First-principles data

Formula; Space group; System; Theory; Remark; Result; measured
ZrS; P4/nmm; -; PBEsol; -; "density ρ 5.913 g cm⁻³; mean NN distance 2.593 Å; cell parameter a 3.577 Å; unit-cell edge length c 5.412 Å; mean bond length between the S site and its 14 nearest neighbours 3.107 Å"; a = 3.55, c = 6.31 Å (tetragonal)
L12 Mg3Sn; -; -; rSCAN; -; "electronic DOS in a window of about ±0.2 eV centered on the Fermi energy 0.373 states/eV per atom; mean Fermi velocity ⟨vF⟩ 9.823 10⁵ m/s"; -
AsTe; Fm-3m, #225; biaxially strained by -1% in the (111) plane; PBEsol; -; "strain energy Es 0.574 meV/atom; mean in-plane stress σ∥ (positive = tensile) -0.521 GPa"; -
ordered NiGe0.25Si0.75; P2_1, #4; under 6 GPa pressure; r2SCAN; -; electronic DOS in a window of about ±0.4 eV centered on the Fermi energy 0.259 states/eV per atom; -
Hf6AlC7; R-3m; -; r2SCAN; -; computed band gap 0.00 eV; -
ordered Ta0.75Nb0.25; Fm-3m, #225; -; PBEsol; -; cell volume per atom 17.6 Å³/atom; -
Nb6BC3; Amm2, #38; -; r2SCAN; -; "cell parameter a 3.226 Å; length of lattice vector b 8.818 Å; unit-cell edge length c 8.595 Å; density ρ 8.208 g cm⁻³; mean NN distance 2.322 Å"; -
LiSbSe2; R-3m, #166; -; PBEsol; without LO-TO splitting; highest optical phonon frequency at Γ 246 1/cm; -
Mn6IrPt; P-6m2; +1% biaxial strain in the (0001) plane; PET-OMat-S (machine-learned potential); -; cell volume per atom 11.9 Å³/atom; -
Au2CuInSn4; P2/m; +1.5% uniaxial strain along [100]; PBEsol; -; computed band gap 0.00 eV; -
HgS; Cmcm, #63; using the PbS cell parameters; rev-vdW-DF2; -; "mean NN distance 2.578 Å; mean bond length between the Hg site and its 5 nearest neighbours 2.907 Å"; -
Ti3ZrNb2N6; P3m1, #156; -; PET-OMat-S (machine-learned potential); -; "C44 167.8 GPa; Poisson's ratio (Hill) 0.290; isotropic aggregate VP 8.099 km/s; aggregate shear-wave velocity VS 4.405 km/s; Debye temperature from elastic wave velocities 668.0 K"; -
VCrB7C; Pm, #6; -; r2SCAN; doubtful: it includes the strain energy of another functional's geometry; E_f -0.17 eV/atom; -
Zr4H5; P-42m, #111; -; LDA; -; cell volume per atom 11.3 Å³/atom; -
alpha-Ti; -; -; spline MEAM (force field); -; compression modulus 113 GPa; bulk modulus 108.4 GPa (α)
MnZn3SeTe3; Amm2, #38; under 4 GPa pressure; HSE06; -; magnetic moment 0.62 Bohr magnetons per atom; -